Relaxed structures from a DFT study of interstitial O near the interface of SiO2 on 4H-SiC(11-20)

They can include metastable forms and reference structures, such as a clean host or a free molecule. Learned potentials proposed many of the starting structures, and made any amorphous part.

A periodic cell (C80H4O58Si106), relaxed in r2SCAN:
248
Lattice="10.6618 0 0 0 10.0772 0 0.455 0.5969 26.1351" pbc="T T T"
C 8.106 2.1 0.523
Si 2.814 0.15 0.637
C 2.829 2.067 0.597
C 6.43 9.504 0.627
Si 8.129 0.201 0.717
Si 4.576 5.174 0.717
C 4.567 7.066 0.685
C 10.063 7.215 0.735
Si 6.357 7.609 0.67
Si 1.026 2.628 0.786
Si 6.335 2.713 0.77
C 0.943 4.523 0.777
C 6.344 4.585 0.812
Si 9.93 5.345 0.778
C 1.097 9.507 0.766
Si 1.19 7.663 0.886
Si 9.027 2.723 2.136
Si 5.458 0.142 2.168
Si 0.135 0.168 2.229
Si 3.704 2.662 2.191
C 3.692 4.545 2.241
C 7.284 7.099 2.225
Si 9.059 7.765 2.232
C 3.684 9.61 2.205
C 9.024 9.652 2.231
C 5.468 2.031 2.261
C 0.125 2.052 2.276
C 9.036 4.615 2.264
Si 1.92 5.157 2.288
Si 7.257 5.216 2.305
Si 3.73 7.705 2.264
C 1.992 7.027 2.373
C 2.8 2.057 3.745
C 8.139 2.085 3.72
C 6.366 9.612 3.729
Si 2.808 0.165 3.753
Si 8.136 0.192 3.759
Si 1.018 2.679 3.802
Si 6.358 2.679 3.784
C 1.024 4.56 3.819
C 6.357 4.569 3.812
Si 4.586 5.196 3.783
Si 9.917 5.21 3.804
C 4.621 7.095 3.784
C 9.924 7.112 3.783
Si 1.044 7.717 3.824
Si 6.389 7.728 3.767
C 1.035 9.606 3.767
Si 0.14 0.169 5.309
Si 5.471 0.167 5.287
C 0.133 2.059 5.33
C 5.469 2.06 5.317
Si 3.691 2.683 5.295
Si 9.022 2.694 5.292
C 3.694 4.573 5.319
C 9.025 4.58 5.33
Si 1.92 5.204 5.339
Si 7.249 5.208 5.335
C 1.93 7.099 5.348
C 7.261 7.104 5.312
Si 3.707 7.724 5.313
Si 9.031 7.734 5.315
C 3.696 9.613 5.295
C 9.02 9.625 5.3
Si 2.804 0.171 6.837
Si 8.133 0.176 6.839
C 2.8 2.066 6.835
C 8.131 2.07 6.837
C 4.592 7.103 6.845
Si 6.365 7.731 6.844
C 1.026 9.619 6.85
C 6.357 9.619 6.833
Si 1.022 2.69 6.864
Si 6.354 2.69 6.856
C 1.028 4.578 6.872
C 6.359 4.579 6.867
Si 4.585 5.209 6.856
Si 9.916 5.213 6.861
C 9.92 7.11 6.853
Si 1.035 7.731 6.867
C 5.463 2.07 8.395
C 10.791 2.072 8.405
Si 3.685 2.692 8.377
Si 9.016 2.697 8.385
C 3.694 4.581 8.393
C 9.025 4.585 8.393
Si 1.919 5.214 8.404
Si 7.25 5.215 8.398
C 1.924 7.11 8.397
C 7.255 7.11 8.381
Si 3.7 7.731 8.376
Si 9.029 7.737 8.386
C 3.69 9.619 8.375
C 9.018 9.625 8.379
Si 5.465 10.252 8.377
Si 10.795 10.256 8.388
C 2.79 2.068 9.905
C 8.122 2.076 9.925
Si 1.016 2.7 9.949
Si 6.346 2.697 9.941
C 1.031 4.587 9.944
C 6.362 4.586 9.938
Si 4.587 5.214 9.93
Si 9.918 5.219 9.925
C 4.595 7.107 9.9
C 9.925 7.115 9.921
Si 1.034 7.74 9.926
Si 6.369 7.737 9.914
C 1.016 9.632 9.927
C 6.349 9.627 9.918
Si 2.794 10.253 9.913
Si 8.126 10.258 9.916
Si 3.67 2.694 11.438
C 7.282 7.117 11.443
Si 3.706 7.725 11.426
C 3.68 9.616 11.448
C 5.446 2.08 11.486
C 10.773 2.096 11.509
Si 9.003 2.706 11.464
C 3.696 4.576 11.467
C 9.034 4.593 11.459
Si 1.929 5.225 11.479
Si 7.256 5.22 11.47
C 1.93 7.118 11.451
Si 9.051 7.749 11.458
C 9.009 9.636 11.452
Si 5.444 10.264 11.455
Si 10.784 10.274 11.467
C 2.736 2.054 12.918
C 4.652 7.049 12.896
C 8.083 2.065 12.998
Si 6.329 2.704 13.047
C 6.375 4.586 13.028
Si 4.595 5.173 13.015
Si 9.945 5.249 12.976
C 9.951 7.132 13.004
Si 1.071 7.763 12.996
Si 6.385 7.753 12.953
C 1 9.64 13.001
C 6.308 9.645 12.988
Si 8.082 10.245 12.983
Si 2.769 10.252 12.978
Si 1.018 2.746 13.059
C 1.078 4.642 13.052
Si 3.563 2.611 14.448
Si 8.97 2.754 14.448
Si 3.859 7.701 14.387
C 9.027 4.633 14.487
Si 7.273 5.315 14.513
C 2.076 7.235 14.503
C 7.256 7.175 14.504
Si 9.015 7.723 14.529
C 3.731 9.544 14.459
C 8.982 9.578 14.462
Si 10.687 10.251 14.492
C 5.353 2.057 14.579
C 10.716 2.066 14.577
C 3.717 4.518 14.607
Si 1.987 5.353 14.601
Si 5.455 10.237 14.583
H 8.495 9.959 15.367
H 2.862 2.096 15.638
O 4.744 7.281 15.733
O 0.955 5.091 15.83
O 0.557 9.521 15.847
O 3.058 9.524 15.775
O 6.194 9.474 15.845
O 5.46 2.707 15.898
O 6.411 5.025 15.877
Si 10.008 5.341 15.922
O 9.693 6.951 15.858
Si 1.779 8.463 15.897
O 8.458 2.354 15.974
O 0.345 2.458 15.983
Si 4.966 4.296 16.026
Si 6.286 7.824 15.974
Si 9.698 2.828 16.944
O 9.596 4.446 17.221
O 1.648 7.645 17.251
O 6.93 7.452 17.42
O 4.32 4.596 17.471
O 9.733 2.094 18.348
Si 1.575 7.759 18.842
Si 7.121 8.032 18.934
Si 4.443 4.264 19.045
O 8.494 8.901 18.983
O 5.729 8.808 19.207
O 3.88 2.794 19.341
O 1.004 6.267 19.303
O 3.113 7.951 19.279
O 0.52 8.904 19.282
O 6.005 4.331 19.443
O 3.76 10.354 19.638
Si 9.31 2.122 19.903
O 3.605 5.321 19.937
Si 4.276 8.87 19.901
Si 9.752 9.209 19.979
O 7.752 2.476 20.071
O 7.301 6.983 20.145
Si 3.279 1.641 20.278
O 1.671 1.765 20.328
O 9.62 0.657 20.453
Si 6.845 3.665 20.657
O 1.297 6.565 20.736
O 10.195 3.142 20.792
Si 2.529 5.519 21.123
Si 0.986 2.776 21.386
O 7.769 4.78 21.352
O 9.699 8.414 21.371
O 1.874 4.117 21.516
O 4.41 8.476 21.461
Si 7.284 6.289 21.606
O 3.72 1.697 21.83
O 5.813 3.169 21.772
O 5.786 6.35 22.211
O 3.209 6.255 22.384
Si 4.486 7.251 22.508
Si 5 2.138 22.69
O 8.234 6.92 22.751
Si 9.028 8.325 22.824
O 0.963 2.12 22.877
O 5.902 0.853 23.001
O 7.986 9.509 23.161
Si 7.2 0.614 23.936
O 8.072 1.99 23.927
O 4.539 7.887 23.982
O 10.188 8.29 23.957
O 4.543 2.857 24.051
O 10.049 3.725 24.056
Si 0.846 3.045 24.2
O 2.215 3.935 24.349
O 7.601 4.536 24.436
Si 8.642 3.27 24.744
Si 3.642 3.632 25.129
Si 3.999 8.35 25.417
Si 10.325 8.976 25.406
O 6.484 10.448 25.396
O 4.316 5.07 25.532
Si 7.78 5.776 25.501
O 7.46 7.401 25.47
O 0.99 9.95 25.535
O 3.892 9.987 25.5
O 9.163 10.102 25.528
O 0.738 2.419 25.69
H 6.019 2.867 25.743
O 9.391 5.637 25.673
O 2.502 7.741 25.705
H 1.927 5.51 26.04

A periodic cell (C80H4O58Si106, charge -1, net moment 1 μB), relaxed in r2SCAN:
248
Lattice="10.6618 0 0 0 10.0772 0 0.455 0.5969 26.1351" pbc="T T T"
C 8.097 2.095 0.525
Si 2.806 0.142 0.627
C 2.827 2.059 0.589
C 6.42 9.502 0.636
Si 8.12 0.197 0.72
Si 4.571 5.169 0.712
C 4.556 7.061 0.673
C 10.053 7.209 0.734
Si 6.346 7.606 0.667
Si 1.022 2.62 0.768
Si 6.328 2.71 0.766
C 0.936 4.518 0.777
C 6.339 4.582 0.811
Si 9.923 5.34 0.775
C 1.087 9.5 0.76
Si 1.177 7.656 0.884
Si 9.022 2.717 2.132
Si 5.452 0.136 2.171
Si 0.128 0.162 2.224
Si 3.698 2.655 2.184
C 3.687 4.539 2.239
C 7.276 7.095 2.225
Si 9.052 7.76 2.229
C 3.678 9.603 2.201
C 9.018 9.647 2.234
C 0.122 2.046 2.267
C 5.462 2.026 2.259
C 9.03 4.609 2.263
Si 1.914 5.151 2.285
Si 7.251 5.211 2.303
Si 3.723 7.699 2.254
C 1.985 7.022 2.372
Si 2.804 0.158 3.749
C 2.796 2.051 3.741
C 8.136 2.08 3.719
C 6.361 9.606 3.731
Si 8.132 0.186 3.76
Si 1.014 2.672 3.795
Si 6.353 2.673 3.781
C 1.02 4.554 3.819
C 6.353 4.563 3.811
Si 4.58 5.19 3.78
Si 9.913 5.204 3.802
C 4.616 7.09 3.779
C 9.919 7.106 3.782
Si 1.04 7.711 3.822
Si 6.384 7.722 3.766
C 1.031 9.601 3.764
Si 0.138 0.163 5.308
Si 5.469 0.161 5.287
C 0.131 2.054 5.326
C 5.467 2.054 5.315
Si 3.687 2.677 5.292
Si 9.02 2.688 5.29
C 3.691 4.568 5.318
C 9.023 4.575 5.329
Si 1.917 5.198 5.341
Si 7.246 5.202 5.335
C 1.927 7.093 5.348
C 7.258 7.098 5.311
Si 3.705 7.718 5.31
Si 9.029 7.728 5.316
C 3.693 9.607 5.291
C 9.018 9.619 5.3
Si 2.804 0.165 6.834
Si 8.133 0.169 6.84
C 2.799 2.06 6.832
C 8.129 2.064 6.834
C 4.591 7.098 6.843
Si 6.365 7.724 6.846
C 1.026 9.613 6.848
C 6.357 9.612 6.831
Si 1.021 2.684 6.864
Si 6.352 2.684 6.855
C 1.027 4.573 6.876
C 6.357 4.573 6.867
Si 4.582 5.203 6.857
Si 9.914 5.207 6.863
C 9.919 7.103 6.853
Si 1.034 7.725 6.871
C 5.462 2.063 8.392
C 10.791 2.067 8.402
Si 3.684 2.687 8.377
Si 9.016 2.69 8.384
C 3.694 4.575 8.394
C 9.025 4.579 8.393
Si 1.919 5.209 8.416
Si 7.249 5.208 8.402
C 1.925 7.104 8.401
C 7.256 7.103 8.383
Si 3.701 7.725 8.378
Si 9.031 7.729 8.391
C 3.691 9.614 8.369
C 9.021 9.618 8.377
Si 5.467 10.245 8.377
Si 10.797 10.25 8.39
C 2.789 2.064 9.901
C 8.122 2.068 9.919
Si 6.346 2.69 9.94
C 6.362 4.579 9.941
Si 4.584 5.208 9.937
Si 9.919 5.212 9.93
C 4.597 7.101 9.9
C 9.929 7.106 9.922
Si 1.038 7.734 9.938
Si 6.373 7.729 9.922
C 1.02 9.626 9.926
C 6.354 9.619 9.913
Si 2.798 10.248 9.909
Si 8.131 10.249 9.918
Si 1.015 2.696 9.951
C 1.032 4.584 9.959
Si 3.667 2.692 11.437
C 7.288 7.108 11.448
Si 3.711 7.721 11.432
C 3.687 9.612 11.435
C 9.021 9.621 11.445
C 5.442 2.072 11.478
C 10.775 2.093 11.502
Si 9.003 2.697 11.462
C 3.688 4.573 11.469
C 9.038 4.585 11.459
Si 1.924 5.225 11.511
Si 7.259 5.212 11.481
C 1.933 7.117 11.466
Si 9.061 7.736 11.468
Si 5.451 10.256 11.453
Si 10.791 10.269 11.473
C 2.733 2.058 12.911
C 4.658 7.047 12.899
C 8.069 2.025 12.969
Si 6.325 2.699 13.038
C 6.357 4.582 13.023
Si 4.584 5.171 13.022
Si 9.958 5.251 13.005
C 9.963 7.125 13.01
Si 6.398 7.74 12.969
Si 1.082 7.767 13.027
C 1.008 9.643 13.002
C 6.323 9.629 12.976
Si 8.096 10.214 12.98
Si 2.775 10.256 12.963
Si 1.014 2.749 13.059
C 1.08 4.647 13.11
C 8.878 4.537 14.302
Si 3.561 2.617 14.444
Si 8.95 2.704 14.419
Si 3.856 7.714 14.386
C 3.753 9.562 14.419
Si 7.239 5.318 14.539
C 7.276 7.172 14.529
C 2.08 7.269 14.54
C 9.005 9.557 14.463
Si 10.705 10.252 14.509
C 5.352 2.056 14.563
C 10.713 2.071 14.554
C 3.721 4.52 14.608
Si 9.057 7.689 14.562
Si 5.47 10.239 14.56
Si 2 5.383 14.682
H 8.511 9.939 15.365
H 2.861 2.109 15.635
O 4.746 7.304 15.724
O 3.099 9.622 15.725
O 9.795 6.97 15.849
O 6.203 9.489 15.828
O 0.358 2.534 15.925
O 5.478 2.701 15.877
O 6.384 5.035 15.9
O 0.595 9.566 15.87
O 8.47 2.355 15.958
Si 4.954 4.279 16.033
O 1.13 5.158 16.025
Si 6.284 7.839 15.984
Si 1.853 8.545 15.978
Si 10.512 5.828 16.803
Si 9.71 2.946 16.865
O 9.522 4.547 17.02
O 6.902 7.469 17.432
O 1.904 7.825 17.351
O 4.279 4.533 17.466
O 10.887 6.383 18.233
O 9.784 2.28 18.304
Si 1.369 7.465 18.928
Si 7.002 8.096 18.944
Si 4.4 4.164 19.037
O 8.371 8.963 19.005
O 5.58 8.848 19.123
O 4.059 2.603 19.25
O 0.43 8.801 19.251
O 3.046 7.729 19.371
O 5.946 4.378 19.458
O 3.454 10.23 19.663
Si 9.309 2.171 19.84
O 3.422 5.057 19.927
Si 4.121 8.783 19.861
Si 9.706 9.21 19.928
O 7.739 2.517 19.984
Si 3.248 1.614 20.226
O 7.166 7.057 20.17
O 9.647 0.693 20.319
O 1.692 2.037 20.264
O 1.234 6.555 20.36
Si 6.833 3.684 20.62
O 10.115 3.164 20.823
Si 2.345 5.631 21.011
O 7.737 4.82 21.31
Si 0.94 2.916 21.388
O 4.469 8.515 21.434
O 9.613 8.492 21.37
Si 7.209 6.311 21.6
O 1.639 4.328 21.67
O 3.717 1.699 21.776
O 5.857 3.138 21.767
O 5.725 6.317 22.241
O 3.128 6.351 22.243
Si 4.433 7.268 22.448
Si 4.981 2.138 22.651
O 8.178 6.932 22.743
O 0.97 2.151 22.845
Si 8.975 8.334 22.816
O 5.853 0.846 23.024
O 7.936 9.504 23.207
Si 7.153 0.62 23.945
O 8.043 1.984 23.937
O 4.519 2.865 24.015
O 4.481 7.868 23.954
O 10.145 8.283 23.951
O 10.035 3.717 24.059
Si 0.845 3.053 24.177
O 2.203 3.95 24.372
O 7.59 4.531 24.438
Si 8.629 3.262 24.737
Si 3.639 3.629 25.112
Si 3.978 8.334 25.391
Si 10.31 8.967 25.394
O 6.459 10.465 25.42
O 4.315 5.061 25.532
Si 7.773 5.774 25.494
O 7.454 7.399 25.473
O 0.982 9.934 25.529
O 3.874 9.972 25.493
O 9.159 10.1 25.54
O 0.737 2.412 25.671
H 6.007 2.872 25.74
O 9.383 5.634 25.674
O 2.486 7.725 25.71
H 1.918 5.506 26.04

A periodic cell (C80H4O58Si106, charge -1, net moment 1 μB), relaxed in r2SCAN:
248
Lattice="10.6618 0 0 0 10.0772 0 0.455 0.5969 26.1351" pbc="T T T"
C 8.101 2.1 0.523
Si 2.809 0.152 0.629
C 2.826 2.069 0.594
C 6.424 9.506 0.627
Si 8.123 0.203 0.715
Si 4.574 5.176 0.712
C 4.562 7.068 0.683
C 10.059 7.218 0.737
Si 6.351 7.611 0.667
Si 1.022 2.629 0.768
Si 6.332 2.716 0.764
C 0.938 4.527 0.774
C 6.342 4.588 0.808
Si 9.926 5.349 0.773
C 1.091 9.51 0.762
Si 1.185 7.666 0.882
Si 9.022 2.727 2.13
Si 5.452 0.146 2.165
Si 0.129 0.173 2.223
Si 3.698 2.666 2.185
C 3.688 4.55 2.239
C 7.278 7.104 2.226
Si 9.054 7.77 2.23
C 3.679 9.614 2.203
C 9.018 9.657 2.232
C 5.463 2.036 2.258
C 0.121 2.057 2.267
C 9.031 4.619 2.261
Si 1.915 5.162 2.283
Si 7.252 5.221 2.301
Si 3.725 7.71 2.258
C 1.987 7.033 2.373
Si 2.803 0.171 3.749
C 2.794 2.064 3.742
C 8.134 2.092 3.718
C 6.36 9.619 3.728
Si 8.13 0.199 3.757
Si 1.012 2.685 3.794
Si 6.352 2.686 3.78
C 1.019 4.567 3.816
C 6.352 4.576 3.81
Si 4.58 5.203 3.78
Si 9.912 5.217 3.801
C 4.615 7.102 3.783
C 9.918 7.119 3.783
Si 1.039 7.724 3.821
Si 6.383 7.735 3.765
C 1.029 9.614 3.765
Si 0.134 0.178 5.307
Si 5.465 0.176 5.285
C 0.128 2.069 5.326
C 5.463 2.069 5.315
Si 3.684 2.692 5.292
Si 9.016 2.703 5.29
C 3.688 4.583 5.318
C 9.019 4.59 5.328
Si 1.913 5.213 5.337
Si 7.243 5.217 5.334
C 1.923 7.109 5.348
C 7.255 7.113 5.312
Si 3.701 7.733 5.311
Si 9.026 7.743 5.315
C 3.689 9.622 5.293
C 9.014 9.634 5.3
Si 2.798 0.182 6.835
Si 8.127 0.187 6.839
C 2.793 2.077 6.833
C 8.124 2.082 6.835
C 4.585 7.115 6.845
Si 6.359 7.742 6.845
C 1.02 9.631 6.848
C 6.351 9.63 6.831
Si 1.015 2.701 6.863
Si 6.347 2.701 6.855
C 1.022 4.59 6.871
C 6.352 4.591 6.866
Si 4.577 5.22 6.857
Si 9.909 5.225 6.862
C 9.913 7.121 6.854
Si 1.028 7.742 6.868
Si 10.788 0.193 8.388
C 5.455 2.083 8.393
C 10.784 2.087 8.403
Si 3.677 2.706 8.378
Si 9.009 2.711 8.385
C 3.687 4.595 8.393
C 9.018 4.599 8.393
Si 1.911 5.228 8.407
Si 7.242 5.228 8.401
C 1.916 7.124 8.398
C 7.247 7.124 8.383
Si 3.693 7.744 8.378
Si 9.022 7.75 8.39
C 3.683 9.633 8.372
C 9.011 9.639 8.378
Si 5.458 10.265 8.377
C 2.782 2.085 9.904
C 8.114 2.091 9.922
Si 6.338 2.713 9.942
C 1.023 4.604 9.944
C 6.354 4.601 9.939
Si 4.578 5.229 9.936
Si 9.91 5.235 9.929
C 4.586 7.123 9.901
C 9.916 7.131 9.923
Si 1.027 7.756 9.933
Si 6.361 7.752 9.92
C 1.009 9.648 9.925
C 6.343 9.642 9.916
Si 2.787 10.268 9.912
Si 8.119 10.273 9.918
Si 1.007 2.717 9.952
Si 3.66 2.714 11.441
C 7.272 7.135 11.447
Si 3.696 7.743 11.431
C 3.673 9.634 11.442
C 5.436 2.097 11.483
C 10.765 2.115 11.508
Si 8.995 2.724 11.465
C 3.687 4.595 11.47
C 9.025 4.611 11.46
Si 1.919 5.245 11.486
Si 7.247 5.238 11.478
C 1.92 7.138 11.457
Si 9.043 7.766 11.466
C 9.002 9.654 11.45
Si 5.437 10.281 11.456
Si 10.777 10.292 11.471
C 2.726 2.077 12.916
C 4.64 7.07 12.899
C 8.073 2.084 12.99
Si 6.319 2.725 13.047
C 6.364 4.606 13.031
Si 4.583 5.194 13.028
Si 9.935 5.27 12.987
C 9.941 7.153 13.009
Si 1.064 7.784 13.017
Si 6.374 7.77 12.964
C 0.992 9.662 12.998
C 6.304 9.662 12.982
Si 2.76 10.274 12.974
Si 8.077 10.263 12.986
Si 1.008 2.77 13.065
C 1.069 4.665 13.054
Si 8.959 2.776 14.442
Si 3.836 7.727 14.392
C 3.723 9.572 14.443
Si 3.552 2.635 14.452
C 9.015 4.656 14.49
Si 7.261 5.335 14.524
C 7.241 7.196 14.516
C 2.061 7.267 14.522
Si 9.004 7.741 14.543
C 8.976 9.597 14.463
Si 10.685 10.268 14.501
C 5.343 2.077 14.574
C 10.703 2.087 14.575
C 3.706 4.539 14.619
Si 1.976 5.387 14.62
Si 5.445 10.257 14.576
H 8.491 9.982 15.367
H 2.847 2.117 15.637
O 4.726 7.306 15.727
O 3.055 9.59 15.747
O 0.931 5.096 15.823
O 0.555 9.55 15.85
O 6.181 9.499 15.838
O 5.454 2.718 15.891
O 6.394 5.041 15.881
Si 9.995 5.361 15.95
O 9.674 6.969 15.867
O 8.43 2.355 15.95
O 0.315 2.476 15.982
Si 6.26 7.849 15.992
Si 1.796 8.507 15.97
Si 4.954 4.304 16.051
Si 9.657 2.834 16.94
O 9.53 4.445 17.208
O 1.761 7.74 17.309
O 6.869 7.479 17.446
O 4.321 4.563 17.503
O 9.668 2.088 18.33
O 1.061 5.89 18.565
Si 1.616 7.405 18.962
Si 7.083 8.068 18.964
O 8.489 8.868 18.988
Si 4.455 4.16 19.069
O 3.27 7.739 19.153
O 0.514 8.65 19.247
O 5.734 8.914 19.247
O 4.033 2.614 19.258
O 6.03 4.267 19.437
O 3.533 10.209 19.708
Si 9.304 2.035 19.9
Si 4.233 8.774 19.869
Si 9.813 9.098 19.933
O 3.589 5.084 20.046
O 7.741 2.371 20.128
Si 3.274 1.596 20.244
O 7.226 6.993 20.166
O 1.704 1.96 20.276
O 9.737 0.577 20.366
O 1.505 6.756 20.58
Si 6.869 3.619 20.659
O 10.124 3.086 20.804
Si 2.461 5.596 21.11
O 7.787 4.766 21.318
Si 0.952 2.872 21.371
O 4.414 8.4 21.443
O 9.671 8.386 21.374
O 1.633 4.302 21.604
Si 7.273 6.264 21.607
O 3.731 1.706 21.795
O 5.849 3.17 21.811
O 5.803 6.3 22.27
O 3.238 6.18 22.42
Si 4.483 7.196 22.507
Si 4.996 2.133 22.674
O 0.983 2.146 22.847
O 8.229 6.889 22.763
Si 9.014 8.3 22.817
O 5.884 0.839 23.006
O 7.974 9.486 23.18
Si 7.185 0.599 23.928
O 8.064 1.973 23.933
O 4.526 2.833 24.049
O 4.54 7.876 23.978
O 10.172 8.278 23.962
O 10.042 3.719 24.054
Si 0.851 3.053 24.174
O 2.212 3.949 24.363
O 7.596 4.526 24.44
Si 8.638 3.258 24.733
Si 3.642 3.631 25.116
Si 3.996 8.344 25.4
Si 10.319 8.973 25.398
O 6.475 10.449 25.4
O 4.321 5.064 25.532
Si 7.777 5.776 25.49
O 7.457 7.402 25.474
O 0.987 9.945 25.532
O 3.885 9.983 25.499
O 9.163 10.102 25.536
O 0.74 2.421 25.671
H 6.014 2.867 25.741
O 9.387 5.641 25.67
O 2.499 7.739 25.708
H 1.92 5.514 26.035

A periodic cell (C80H4O58Si106, net moment 2 μB), relaxed in r2SCAN:
248
Lattice="10.6618 0 0 0 10.0772 0 0.455 0.5969 26.1351" pbc="T T T"
C 8.101 2.101 0.523
Si 2.808 0.153 0.628
C 2.826 2.069 0.594
C 6.423 9.506 0.627
Si 8.122 0.204 0.714
Si 4.573 5.176 0.71
C 4.561 7.068 0.684
C 10.057 7.218 0.738
Si 6.35 7.611 0.665
Si 1.023 2.631 0.769
Si 6.332 2.717 0.762
C 0.938 4.528 0.775
C 6.342 4.588 0.808
Si 9.925 5.35 0.771
C 1.09 9.511 0.762
Si 1.183 7.667 0.882
Si 9.022 2.728 2.127
Si 5.451 0.148 2.162
Si 0.128 0.175 2.221
Si 3.698 2.667 2.182
C 3.687 4.551 2.24
C 7.277 7.105 2.227
Si 9.052 7.771 2.228
C 3.678 9.615 2.204
C 9.018 9.658 2.233
C 5.463 2.037 2.259
C 0.121 2.059 2.269
C 9.03 4.62 2.262
Si 1.915 5.164 2.281
Si 7.252 5.222 2.298
Si 3.723 7.711 2.256
C 1.986 7.034 2.374
Si 2.801 0.173 3.746
C 2.794 2.065 3.744
C 8.134 2.094 3.72
C 6.359 9.621 3.73
Si 8.129 0.201 3.754
Si 1.012 2.688 3.792
Si 6.352 2.688 3.777
C 1.018 4.569 3.817
C 6.35 4.578 3.811
Si 4.579 5.205 3.777
Si 9.911 5.219 3.798
C 4.614 7.104 3.785
C 9.917 7.121 3.785
Si 1.037 7.726 3.819
Si 6.382 7.737 3.762
C 1.028 9.616 3.766
Si 0.133 0.181 5.303
Si 5.464 0.178 5.281
C 0.126 2.071 5.328
C 5.462 2.071 5.316
Si 3.683 2.695 5.288
Si 9.016 2.705 5.285
C 3.687 4.585 5.319
C 9.018 4.592 5.33
Si 1.912 5.216 5.333
Si 7.242 5.22 5.33
C 7.254 7.116 5.315
Si 3.7 7.736 5.308
Si 9.024 7.746 5.312
C 3.689 9.624 5.295
C 9.013 9.637 5.302
C 1.922 7.111 5.35
Si 2.797 0.186 6.83
Si 8.126 0.19 6.835
C 2.792 2.08 6.835
C 8.123 2.085 6.837
Si 6.347 2.705 6.849
C 4.584 7.118 6.848
Si 6.358 7.745 6.842
C 1.019 9.634 6.85
C 6.35 9.633 6.834
Si 1.014 2.705 6.857
C 1.02 4.593 6.873
C 6.351 4.593 6.869
Si 4.576 5.224 6.851
Si 9.908 5.228 6.857
C 9.912 7.125 6.857
Si 1.027 7.746 6.865
Si 5.458 0.19 8.372
Si 10.787 0.197 8.383
C 5.453 2.086 8.395
C 10.782 2.091 8.405
Si 3.675 2.711 8.37
Si 9.008 2.715 8.379
C 3.686 4.599 8.395
C 9.017 4.603 8.396
Si 1.91 5.233 8.401
Si 7.242 5.233 8.394
C 1.916 7.128 8.402
C 7.247 7.127 8.386
Si 3.692 7.748 8.374
Si 9.022 7.754 8.386
C 3.682 9.637 8.375
C 9.011 9.643 8.381
C 2.778 2.09 9.903
C 8.111 2.095 9.925
Si 1.003 2.724 9.943
Si 6.339 2.718 9.929
C 1.022 4.609 9.947
C 6.352 4.605 9.942
Si 4.577 5.236 9.928
Si 9.909 5.24 9.925
C 4.586 7.128 9.906
C 9.916 7.135 9.926
Si 1.026 7.762 9.928
Si 6.362 7.754 9.916
C 6.343 9.645 9.92
C 1.008 9.654 9.928
Si 2.786 10.273 9.906
Si 8.119 10.276 9.914
Si 3.654 2.724 11.425
Si 3.695 7.749 11.429
C 3.673 9.641 11.447
C 5.428 2.097 11.482
C 10.761 2.121 11.511
Si 8.991 2.731 11.459
C 3.686 4.604 11.473
C 9.025 4.615 11.467
Si 7.25 5.24 11.469
Si 1.916 5.254 11.48
C 1.921 7.145 11.461
C 7.274 7.135 11.452
Si 9.047 7.769 11.465
C 9.003 9.658 11.452
Si 5.438 10.279 11.45
Si 10.777 10.298 11.465
C 2.723 2.088 12.91
C 4.642 7.083 12.909
C 8.062 2.084 13.004
Si 6.319 2.73 13.005
C 6.358 4.602 13.038
Si 4.583 5.202 13.021
Si 9.935 5.278 12.989
C 9.944 7.161 13.015
Si 1.064 7.797 13.011
Si 6.385 7.764 12.966
C 0.992 9.673 12.999
C 6.312 9.659 12.983
Si 2.756 10.287 12.961
Si 8.088 10.262 12.986
Si 0.997 2.784 13.058
C 1.072 4.678 13.056
Si 3.521 2.662 14.435
Si 3.857 7.723 14.411
Si 8.959 2.786 14.451
C 9.02 4.663 14.497
Si 7.27 5.331 14.528
C 7.244 7.19 14.525
C 2.073 7.298 14.527
Si 9.011 7.743 14.549
C 3.717 9.614 14.466
C 8.98 9.6 14.469
Si 10.686 10.282 14.499
C 5.334 2.062 14.617
C 10.704 2.098 14.572
C 3.708 4.546 14.621
Si 1.973 5.401 14.614
Si 5.499 10.231 14.578
H 8.501 9.99 15.376
H 2.86 2.121 15.638
O 4.735 7.313 15.745
O 3.072 9.62 15.736
O 0.939 5.121 15.821
O 5.495 2.706 15.857
O 6.395 5.012 15.881
O 9.684 6.98 15.874
O 6.2 9.486 15.852
O 0.569 9.583 15.854
O 8.437 2.358 15.957
O 0.32 2.495 15.972
Si 9.999 5.372 15.965
Si 6.282 7.834 16.014
Si 1.794 8.533 15.981
Si 4.94 4.322 16.057
Si 9.666 2.837 16.952
O 9.535 4.448 17.212
O 1.812 7.778 17.318
O 4.305 4.524 17.501
O 6.886 7.45 17.455
O 9.69 2.084 18.332
O 1.061 5.908 18.491
Si 1.614 7.398 18.974
Si 7.084 8.053 18.98
O 8.489 8.851 18.988
Si 4.447 4.135 19.084
O 3.264 7.714 19.192
O 0.51 8.639 19.244
O 5.726 8.897 19.22
O 4.026 2.59 19.256
O 6.024 4.255 19.427
O 3.53 10.191 19.702
Si 9.308 2.027 19.905
Si 4.238 8.762 19.879
Si 9.811 9.085 19.941
O 3.572 5.067 20.037
O 7.744 2.371 20.106
O 7.213 6.987 20.182
Si 3.268 1.574 20.252
O 1.7 1.94 20.282
O 9.731 0.565 20.362
O 1.462 6.704 20.555
Si 6.868 3.61 20.654
O 10.127 3.075 20.811
Si 2.448 5.579 21.11
O 7.782 4.757 21.314
Si 0.952 2.851 21.384
O 4.448 8.401 21.448
O 9.669 8.371 21.376
O 1.642 4.278 21.614
Si 7.266 6.25 21.624
O 3.73 1.686 21.798
O 5.842 3.153 21.794
O 5.793 6.276 22.28
O 3.223 6.198 22.4
Si 4.484 7.192 22.51
Si 4.995 2.122 22.675
O 8.223 6.882 22.771
Si 9.012 8.292 22.823
O 0.98 2.128 22.858
O 5.886 0.832 23.007
O 7.975 9.483 23.178
Si 7.188 0.596 23.93
O 8.063 1.972 23.931
O 4.527 2.834 24.043
O 4.535 7.869 23.981
O 10.172 8.273 23.964
O 10.043 3.715 24.052
Si 0.849 3.046 24.179
O 2.21 3.942 24.363
O 7.595 4.525 24.439
Si 8.637 3.258 24.731
Si 3.642 3.629 25.114
Si 3.993 8.344 25.401
Si 10.319 8.973 25.398
O 6.475 10.448 25.401
O 4.32 5.063 25.531
Si 7.777 5.776 25.488
O 7.457 7.402 25.474
O 0.986 9.945 25.533
O 3.884 9.982 25.499
O 9.161 10.102 25.535
O 0.737 2.42 25.678
H 6.012 2.865 25.741
O 9.387 5.639 25.67
O 2.497 7.738 25.71
H 1.92 5.514 26.035
